GGA-PBEsol run on Sc5As4Se (I4/m) finished: ρ_ph(300 K) along the most conductive axis = 16.06 micro-ohm cm, electrical resistivity anisotropy ratio (max/min) = 1.04, phonon-limited electrical resistivity at 77 K from the Ziman formula = 1.68 micro-ohm cm, temperature coefficient of the phonon-limited resistivity at 300 K = 0.388 % per K, Drude relaxation time at 300 K = 22.8 fs, plasma frequency (PBEsol) = 3.60 eV
r²SCAN run on hexagonal Ti₆Si₂C (P6̄2m) finished: ρ_ph(300 K) along the most conductive axis = 8.32 micro-ohm cm, electrical resistivity anisotropy ratio (max/min) = 6.75, r2SCAN electron-phonon resistivity at 77 K in the Ziman approximation = 1.30 micro-ohm cm, r2SCAN phonon-limited TCR at 300 K = 0.428 % per K, Drude momentum relaxation time at T = 300 K calculated with r²SCAN = 28.1 fs, unscreened plasma frequency ω_p from the r²SCAN functional = 3.01 eV
GGA-PBEsol run on trigonal Sc₁₂C₅S₇ (P3̄1m) finished: ρ_ph(300 K) along the most conductive axis = 20.41 micro-ohm cm, electrical resistivity anisotropy ratio (max/min) = 5.28, phonon-limited electrical resistivity at 77 K from the Ziman formula = 1.83 micro-ohm cm, temperature coefficient of the phonon-limited resistivity at 300 K = 0.452 % per K, Drude relaxation time at 300 K = 23.1 fs, plasma frequency (PBEsol) = 2.75 eV
GGA-PBEsol run on orthorhombic YSnSi (Cmcm) finished: ρ_ph(300 K) along the most conductive axis = 9.94 micro-ohm cm, electrical resistivity anisotropy ratio (max/min) = 3.44, phonon-limited electrical resistivity at 77 K from the Ziman formula = 2.53 micro-ohm cm, temperature coefficient of the phonon-limited resistivity at 300 K = 0.362 % per K, Drude relaxation time at 300 K = 11.4 fs, plasma frequency (PBEsol) = 5.27 eV